Calculated properties

Within WC, cubic BaSrPb₂O₆ in Fm3̄m is found to have a lowest optical phonon at the zone centre (negative if imaginary) of -203.4 cm⁻¹. Within MACE-MPA-0 (machine-learned potential), orthorhombic Nb₂MoN₃ in Immm is found to have a lowest optical phonon at the zone centre (negative if imaginary) of -179.8 cm⁻¹. Within PET-OMat-S (machine-learned potential), cubic Ca₃Mg in Fm3̄m is found to have a lowest optical phonon at the zone centre (negative if imaginary) of 115.4 cm⁻¹. Within PBE, cubic SZO in Pm3̄m is found to have a lowest optical phonon at the zone centre (negative if imaginary) of -66.74 cm⁻¹. Within PBE, low quartz (silica) (+2% uniaxial strain along [1-100]) is found to have a lowest optical phonon at the zone centre (negative if imaginary) of 102.3 cm⁻¹. Within PBEsol, tetragonal diplatinum silicide is found to have a lowest optical phonon at the zone centre (negative if imaginary) of 136.9 cm⁻¹. tetragonal TiNbCN in P4/mmm was studied in MACE-MPA-0 (machine-learned potential), where its lowest optical phonon at the zone centre (negative if imaginary) equals 177.1 cm⁻¹. Within PET-MAD-S 1.6 (machine-learned potential), tetragonal TaAl in P4/mmm is found to have a lowest optical phonon at the zone centre (negative if imaginary) of 221.2 cm⁻¹. monoclinic TiMoNi₂Si₄ in P2/m was studied in MACE-MPA-0 (machine-learned potential), where its lowest optical phonon at the zone centre (negative if imaginary) equals 97.62 cm⁻¹. Na3As-type sodium phosphide was studied in PBEsol, where its lowest optical phonon at the zone centre (negative if imaginary) equals 86.79 cm⁻¹. Within MACE-MPA-0 (machine-learned potential), rhombohedral Fe₃Mn in R3̄m is found to have a lowest optical phonon at the zone centre (negative if imaginary) of 103.3 cm⁻¹. monoclinic CuMgS₂ in C2/m was studied in PET-OMAD-S (machine-learned potential), where its lowest optical phonon at the zone centre (negative if imaginary) equals 107.8 cm⁻¹.